Computed values

Calculations on the gas-phase dissociative ionization e⁻ + PH2(hmds) → PH(hmds)⁺ + H + 2 e⁻ (hmds: bis(trimethylsilyl)amido) with ωB97M-V//ωB97X-D3(BJ) (remark: not checked against measurements) yield a thermochemical threshold energy at 0 K of 9.54 eV.
With LAK on r2SCAN geometries, we obtain for an In atom (bonded to 6 O at 2.10 to 2.49 Å) in amorphous In-Zn oxide (In:Zn = 5:1) (defect-free, quenched sample 3) (remark: such values missed their lab check, which had only other elements; a learned potential made the glass) a quadrupole coupling C_Q of ¹¹⁵In of 319 MHz.
With r2SCAN+rVV10//rev-vdW-DF2, we obtain for Rh(CH₂CHCH₂)₃* → Rh(CH₂CHCH₂)₂(CH₂CHCH)* + H* on Rh(111) precovered with 7.6 CO/nm² (1.57 nm² surface supercell) (remark: the same calculation in rev-vdW-DF2 missed its lab check on clean surfaces' barriers; the slab's lower magnetic state isn't used; the clean surface's value is doubtful) an energy of the transition state less that on the clean surface, both relative to the gas of -0.95 eV.
Calculations on Ag on Si's site in 4H-SiC (P63mc) (4H polytype, charge -2, spin 1/2, on the hexagonal site of Si, about C1 symmetry, nucleus: C with 4 Si at 1.87 to 1.90 Å, 6.35 Å from the atom with the most spin) with r2SCAN on HSE06 geometries (remark: in a test radical the isotropic part was over 25% off the all-electron value) yield an isotropic ¹³C hyperfine coupling a of 16.0 MHz and an axial ¹³C hyperfine coupling b (A∥ = a + 2b) of 5.66 MHz.
With HSE06 on r2SCAN geometries, we obtain for Hf_Si at the 60° perfect dislocation in Si (Fd3̄m, #227) (Burgers vector 1/2⟨110⟩, line along ⟨110⟩, glide plane (111), core structure: glide set, with a 5/7 ring and its core atoms paired along the line, one defect per 15.4 Å of line) (remark: the same calculation in r2SCAN missed its lab check) a binding energy to the dislocation (positive if they attract, Fermi level 0.23 eV above the valence band) of 1.57 eV and a binding energy to the dislocation (positive if they attract, Fermi level 0.73 eV above the valence band) of 1.48 eV.
Calculations on an O atom (of a hydroxyl; neighbours In at 2.20 Å (which has 5 O), In at 2.24 Å (6 O), In at 2.27 Å (6 O); H at 1.017 Å; 1.02 Å from the defect) at an O vacancy holding two H (charge +2; as one H on metal and a hydroxyl; the missing O was bonded to 4 In; nearest metals In at 2.2 Å, In at 2.2 Å, In at 2.2 Å, In at 2.7 Å and In at 3.8 Å) in a-InGaO (In:Ga = 3:1) with r2SCAN (remark: such values missed their lab check; a learned potential made the glass; the sign means little, as η is near 1) yield a quadrupole coupling C_Q of ¹⁷O of 3.59 MHz and a field-gradient asymmetry η of 0.90.
With optB88-vdW//rev-vdW-DF2, we obtain for the reaction Co(Cp)* → Co(cyclo[CCHCHCHCH])* + H* on Co/Si-terminated CoSi2(110) (remark: this method puts whole depositions too far uphill) a reaction energy (each species adsorbed separately) of 0.05 eV.
Calculations on a recoiling Sb atom in AlSb (F-43m) (bonded to 4 Al, 144-atom cell at 0 K, kicked along [-0.08 -1 -0.75], 33° from pointing at a bonded neighbour, on a line that passes 0.7 Å from the Sb atom 4.3 Å ahead) with r2SCAN molecular dynamics (remark: not checked against measurements; from the kinematics of one head-on collision with a free atom) yield a minimum Xe ion energy to give the threshold recoil (for any lasting damage) of 23.7 eV and a minimum electron energy to give the threshold recoil (for any lasting damage) of 756 keV.
With rev-vdW-DF2, we obtain for the reaction MoO(OH)Br2* → MoOBr2* + OH* on Mo/Si-terminated tetragonal MoSi2(110) (remark: this method missed its lab check) an activation barrier from the adsorbed reactant of 0.69 eV.
With r2SCAN+rVV10, we obtain for a shorted thin-film capacitor of wurtzite-structured Ga₀.₆₇Sc₀.₃₃N(0001) with Hf-terminated HfN(111) as top and bottom electrodes (rock-salt HfN contacts strained to fit a film 8 cation layers thick, ordered alloy with the less common cation in zigzag chains, single polarization domain) (remark: not checked against measurements) a mean out-of-plane polar cation-anion offset in the bulk of 0.58 Å.
Calculations on a Zn atom (with a share of the trapped electrons; neighbours O at 1.92, 2.00 and 2.02 Å; nearest metal Zn at 2.41 Å; 1.82 Å from the defect) at an O vacancy with one H 3.7 Å away (charge -1; as H on metal; the missing O was bonded to 1 In and 2 Zn; the metals nearest to the vacant site are Zn at 1.7 Å, In at 1.8 Å, Zn at 1.8 Å, Zn at 3.0 Å and In at 3.4 Å) in a-InZnO (In:Zn = 2:1) with HSE06 ΔSCF on r2SCAN geometries (remark: not checked against measurements; a learned potential made the glass; it may ionize in a larger cell; metals trap two of the electrons, and in HSE06 such forms are almost never as stable as charge +1; without the cell's charged background, about 0.2 eV higher per unit of positive charge) yield a core-level Zn 2p binding-energy shift (relative to its element's mean in the defect-free film) of -0.53 eV.
Calculations on substitutional magnesium on the silicon site complexed with silicon on the nitrogen site in β-Si₃N₄ (P6₃/m, #176) (N site type: 3 × Si at mean 1.73 Å, spin polarization 1 μB at q = 0 and 0 μB at q = -1, metastable minimum used for q = -1) with r2SCAN (remark: such values missed their lab check) yield an emission width at 0 K (electron capture at charge 0) of 0.52 eV and an emission width at 0 K (hole capture at charge -1) of 0.54 eV.